DFT results

(110) tetragonal Sc5Rh4Si10 surface (space group P4/mbm) by RPBE (remark: on (110), next to Sc) -> barrier to splitting adsorbed H2 in RPBE 0.14 eV, transition-state energy for splitting H2 in RPBE -0.01 eV
orthorhombic ZrOsH3 (space group Cmcm) by r²SCAN+rVV10 -> volume 8.9 Å³/atom
perovskite dysprosium orthogallate by r2SCAN -> volume 11.0 Å³/atom
(203) orthorhombic Ti2TaC3 surface (space group Pnma) by r2SCAN -> work function 3.87 eV
SrAc5Te8 (space group I-4) by r²SCAN+rVV10 -> volume 35.2 Å³/atom
cubic Ni2PdTe4 (space group Fd-3m) by r2SCAN -> volume 23.0 Å³/atom
orthorhombic Mg5Se4S (space group Immm) by r²SCAN+rVV10 -> bulk modulus 70 GPa
Ta5Mo11 (space group P4/mmm) by r2SCAN -> computed band gap 0.00 eV
tetragonal CaMn4Al8 (space group I4/mmm) by r²SCAN, from the Fermi surface -> mean plasma frequency 1.66 eV
CaFeO(AsO4) (space group P-1) by r²SCAN+U -> computed band gap 2.38 eV
K3ErF6 (space group P21/c) by DD-r²SCANH (remark: 4f levels left out) -> excess of the least direct gap over the band gap by DD-r2SCANH 0.10 eV
(001) monoclinic Sr2FeTaO6 surface (space group P2_1/c) by r2SCAN -> ionization energy 4.00 eV
trigonal germanium oxide (space group P-31m) by the study of doping limits (r²SCAN, against HSE06's band edges) -> p-type doping limit above the valence-band top 0.91 eV, n-type doping limit below the conduction-band bottom -1.23 eV
La4Zn3O9 (space group P21/c) by HSE06 -> computed least direct gap 4.33 eV
orthorhombic CsKSnBi (space group Pbcm) by r²SCAN+rVV10 -> net magnetic moment 0.00 μB/atom
LuNb2B4 (space group Immm) by r2SCAN -> volume 11.2 Å³/atom
orthorhombic Sc4P3Se (space group Cmmm) by r²SCAN+rVV10 -> volume 19.0 Å³/atom
CaPdSi (space group P21/c) by revTPSS -> volume 19.1 Å³/atom
orthorhombic SrCu3Ga2 (space group Cmcm) by r2SCAN -> net magnetic moment 0.00 μB/atom
SrBi3 (space group Pm-3m) by r2SCAN -> volume 32.2 Å³/atom
monoclinic Bi24CuSb7Te48 (space group Cm) by r²SCAN+rVV10 -> volume 35.6 Å³/atom
(101) orthorhombic CaNb3O6 surface (space group Immm) by HSE06, as a correction to r²SCAN -> electron affinity by HSE06 2.96 eV, ionisation energy by HSE06 at the most stable face 3.45 eV
Mg2VN3 (space group Cmc21) by the study of doping limits (r²SCAN+rVV10, against HSE06's band edges) -> n-type doping limit below the conduction-band bottom -0.31 eV, p-type doping limit above the valence-band top 0.99 eV
monoclinic Dy4Fe2N7 (space group C2/m) by r2SCAN (remark: 4f moments left out) -> net magnetic moment 0.00 μB/atom
Nb3Ir (space group Pm-3n), (321) surface by r2SCAN -> work function 3.86 eV
AlGeTe (space group R-3m) by r²SCAN+rVV10 -> shear modulus 21 GPa, Young's modulus 52 GPa
rhombohedral aluminium monosulfide (space group R3m) by GW (G₀W₀@r²SCAN) -> computed band gap 3.02 eV
RuB2 (space group Pmmn), (110) surface by r2SCAN -> adsorption energy of whole H2O in r2SCAN -0.55 eV
(112) tetragonal cesium hydrogen sulfide surface (space group I4/m) by r²SCAN+rVV10 -> surface energy 0.27 J/m2
orthorhombic Hg4TeS3 (space group Pmn2_1) by r²SCANh -> computed least direct gap 0.22 eV, density 7.63 g/cm³, energy above competing phases 36 meV/atom
SrPdGa2 (space group Cmcm) by r2SCAN -> net magnetic moment 0.00 μB/atom
monoclinic bismuth triselenide (space group C2/m), N_{i} by the study of a defect (r²SCAN+rVV10, against HSE06's band edges) -> defect's formation energy in mid-gap, under the growth that favours it 3.58 eV, interstitial's formation energy in mid-gap, from its element 2.55 eV